Ti2MoW3Al10 (space group #99)
functional: GGA-PBE
remark: doubtful: it includes the strain energy of another functional's geometry
formation enthalpy: -0.2 eV per atom

PrCo6Ga6 (space group Immm)
functional: GGA-PBE
formation enthalpy: -0.3 eV per atom